Simulation summary

La4NiAg3 [Pmm2, orthorhombic] by r2SCAN meta-GGA -> volume magnetization μ0M 0.019 T, DOS spin polarization at EF 3 %
TiVO4 [P1] by r2SCAN+U -> volume magnetization μ0M 0.17 T
Sr2InHfO6 [P21/c, monoclinic] by r2SCAN meta-GGA -> volume magnetization μ0M 0.084 T, DOS spin polarization at EF -100 %
Sr6Cu2In [Immm] by r2SCAN meta-GGA -> volume magnetization μ0M 0.015 T, DOS spin polarization at EF -16 %
Rb2NiPu3O12 [R-3m, rhombohedral] by r2SCAN meta-GGA -> volume magnetization μ0M 0.23 T
Fe2NiCu [P4mm, tetragonal] by r2SCAN meta-GGA -> volume magnetization μ0M 1.57 T, DOS spin polarization at EF -57 %
InMoF6 [R-3, rhombohedral] by r2SCAN+U -> volume magnetization μ0M 0.30 T
FeGe2O4 [P4122, tetragonal] by r2SCAN+U -> volume magnetization μ0M 0.56 T
Sr4F9 [I4/mmm, tetragonal] by r2SCAN meta-GGA -> volume magnetization μ0M 0.059 T
ZrFe5B2 [Immm, orthorhombic] by r2SCAN meta-GGA -> volume magnetization μ0M 1.41 T, DOS spin polarization at EF 8 %
Ti3Br7Cl [Cm, monoclinic] by r2SCAN+U+rVV10 -> volume magnetization μ0M 0.16 T
CeMnInCl6 [P-31c, trigonal] by r2SCAN+U+rVV10 -> volume magnetization μ0M 0.26 T